First-principles data

crystal & symmetry & system & experiment & functional & remark & result \\
\hline
Ga2Mn2YC & P4/mmm & - & - & r2SCAN + SOC & - & mL(Mn) with spins along the c direction 0.006 Bohr magnetons; mL(Ga) with spins along the c direction -0.003 Bohr magnetons; orbital moment of Mn for a-axis magnetisation 0.008 Bohr magnetons; orbital moment of Ga for a-axis magnetisation -0.001 Bohr magnetons \\
Al2Fe3Ge & P63/mmc & - & - & r2SCAN + SOC & - & MAE per unit volume 0.49 MJ/m³; magnetocrystalline anisotropy (MCA) 0.079 meV per magnetic atom \\
SrS2 & I4/mcm & - & - & r2SCAN + SOC & - & intrinsic Seebeck coefficient at 900 K -21 μV K⁻¹ \\
double perovskite IrCuLa2O6 & P-1 & - & - & r2SCAN meta-GGA & - & absolute value of the spin moment μS at the Ir site (SOC included) 0.37 Bohr magnetons; net spin magnetic moment including spin–orbit interaction 1.55 μB per formula unit \\
CuLa3GeSe7 & P63 & using the r2SCAN-rVV10 relaxed structure & band gap = 2.0 eV (hexagonal, approximate value) & G0W0 from HSE06 & - & computed min. direct gap 2.64 eV \\
SnAu2Ho2 & P42/mnm & - & - & r2SCAN meta-GGA & - & gold electric field gradient (Vzz) -9.59 ×10²¹ V/m²; EFG asymmetry parameter η at the Au site 0.41; absolute value of eQV_zz/h at the gold nucleus 127 MHz; highest Au NQR frequency 65.2 MHz \\
Mn8Ca5Sr3O24 & P4/mmm & - & - & r2SCAN meta-GGA & - & Néel transition temperature 116 K; mean-field ordering temperature 186 K; ΘCW -284 K; magnon bandwidth 35 meV; maximum spin-wave velocity 11 km/s \\
NiLa2Si & R3m & - & - & r2SCAN meta-GGA & - & lanthanum 5d density of states at the Fermi energy per eV per lanthanum atom 0.36; lanthanum 4f density of states at the Fermi energy per eV per lanthanum atom 0.036; nickel 3d density of states at the Fermi energy per eV per nickel atom 0.17; silicon 3p density of states at the Fermi energy per eV per silicon atom 0.20 \\
rhombohedral DyOF & - & O-on-F antisite defect, at the chemical potential limit most favorable to the defect & - & r2SCAN with HSE06 band edges & - & energy of defect formation with the Fermi level at the gap centre -0.56 eV \\
MnKH2Cl8 & P-1 & - & - & HSE06 hybrid DFT & - & computed bandgap 1.3 eV \\
PtFe2Sr3O9 & P-3m1 & - & - & r2SCAN meta-GGA & - & mean-field ordering temperature 745 K; ΘCW 744 K \\
Sr3GeO & Pnma & O vacancy & - & DD-RSH-CAM & further charges may be stable & (1+/0) thermodynamic transition level above the valence band edge 0.33 eV; (1+/0) thermodynamic transition level below the conduction band edge 0.33 eV \\
Hg3Ce & P63/mmc & - & - & r2SCAN meta-GGA & - & number of 5d electrons per cerium atom in filled states 2.7; band center ε_5d − EF of occupied Ce states -2.19 eV; number of 4f electrons per cerium atom in filled states 1.2; band center ε_4f − EF of occupied Ce states -0.50 eV; number of 5d electrons per mercury atom in filled states 9.9; band center ε_5d − EF of occupied Hg states -7.57 eV \\
IrMnTi4 & P4/mmm & - & - & r2SCAN + SOC & - & MAE per unit volume 0.041 MJ/m³; magnetocrystalline anisotropy (MCA) 0.023 meV per magnetic atom \\
LaB & Cmcm & - & - & r2SCAN+rVV10 & - & DOS at the Fermi level 0.70 per eV per atom; bare Sommerfeld coefficient 3.30 mJ/(mol K²) \\
interface between LaIr5 and 4H-SiC(000-1) & - & - & - & r2SCAN meta-GGA & - & energy per unit interface area -0.44 J m⁻² \\
double perovskite IrZnLa2O6 & - & - & - & r2SCAN meta-GGA & - & computed Eg^SOC 0.35 eV \\
SnRh2Mg4Si & P-6m2 & - & - & r2SCAN meta-GGA & - & daylight transmission at 10 nm thickness 32 % \\
Y(CH3ON)2(HCO2)3 & C2 & - & - & r2SCAN meta-GGA & - & rms vibrational amplitude of O in the a direction at 298 K 0.137 Å; b-axis RMS displacement of O at 298 K 0.155 Å; rms thermal displacement of O atoms parallel to c at 298 K 0.139 Å \\
I-42d MgGeP2(001) on I-42d MgGeAs2(001), fit 4 & - & - & - & r2SCAN+rVV10 & - & work of separation per unit interface area 1.96 J m⁻²; interface dipole barrier -0.06 eV \\
Ti4La2O11 & C2/c & electron carriers & - & HSE06 + SOC & The electrons are so heavy that they may hop rather than move in bands, which the calculation assumes & max. power factor/τ (T = 300 K) 8.9 ×10¹⁰ W/(m K² s); max. power factor/τ (T = 600 K) 9.2 ×10¹⁰ W/(m K² s) \\
SnMgCu2Se4 & I-42m & - & - & HSE06 + SOC & - & S_undoped(600 K) with DOS scattering -756 μV K⁻¹; S_undoped(900 K) with DOS scattering -496 μV K⁻¹ \\
Ga2IrSc5 & I4/mcm & - & - & r2SCAN meta-GGA & - & iridium electric field gradient (Vzz) -7.52 ×10²¹ V/m²; EFG asymmetry parameter η at the Ir site 0.00; absolute value of eQV_zz/h at the iridium nucleus 148 MHz; highest Ir NQR frequency 74.2 MHz \\
Pt4FeNb & C2/m & - & - & r2SCAN + SOC & - & orbital moment per Nb atom for M ∥ [−0.13 0 1] -0.018 Bohr magnetons; orbital moment per Fe atom for M ∥ [−0.13 0 1] 0.061 Bohr magnetons; orbital moment per Nb atom for M ∥ [1 0 0.44] -0.019 Bohr magnetons; orbital moment per Fe atom for M ∥ [1 0 0.44] 0.052 Bohr magnetons \\
Au2LaSb & Pmmn & 197Au Mössbauer effect & - & r2SCAN meta-GGA & - & gold quadrupole splitting Δ 1.96 mm/s; gold electric field gradient (Vzz) 17.7 ×10²¹ V/m²; EFG asymmetry parameter η at the Au site 0.53 \\
FeAgO4 & P-1 & - & - & r2SCAN+U & - & number of 4d electrons per silver atom in filled states 9.3; centre of gravity of the occupied Ag 4d states with respect to the top of the valence band -3.77 eV; number of 3d electrons per iron atom in filled states 5.7; centre of gravity of the occupied Fe 3d states with respect to the top of the valence band -5.67 eV; number of 2p electrons per oxygen atom in filled states 4.7; centre of gravity of the occupied O 2p states with respect to the top of the valence band -3.62 eV \\
IrNiHf & Cmcm & 193Ir Mössbauer effect & - & r2SCAN meta-GGA & - & iridium quadrupole splitting Δ -3.05 mm/s; iridium electric field gradient (Vzz) -19.4 ×10²¹ V/m²; EFG asymmetry parameter η at the Ir site 0.33 \\
Ag4Te3Se2 & C2/m & - & - & r2SCAN+rVV10 & - & daylight transmission at 10 nm thickness 46 % \\
glassy aluminum-nitrogen (50 at.% Al and 50 at.% N) & - & Cl interstitial defect, average over sites & - & HSE06 hybrid DFT & this method missed its lab check in oxides; a learned potential made the glass; only 2 of 6 sites gave a value & vertical (Franck–Condon) 0 → +1 transition level above the VBM -0.34 eV; E_CBM − ε_vert(0→+1) 4.01 eV \\
IrHgTlCl6 & P312 & - & - & r2SCAN+rVV10 & - & mercury electric field gradient (Vzz) 9.58 ×10²¹ V/m²; EFG asymmetry parameter η at the Hg site 0.00; absolute value of eQV_zz/h at the mercury nucleus 89.7 MHz; highest Hg NQR frequency 44.8 MHz \\
Au2NiLa & Cmcm & - & - & r2SCAN meta-GGA & - & gold electric field gradient (Vzz) -7.12 ×10²¹ V/m²; EFG asymmetry parameter η at the Au site 0.35; absolute value of eQV_zz/h at the gold nucleus 94.2 MHz; highest Au NQR frequency 48.0 MHz \\
BaYAgTe3 & Cmcm & - & - & HSE06 + SOC & - & Seebeck coefficient along b at zero doping and T = 600 K 11 μV K⁻¹ \\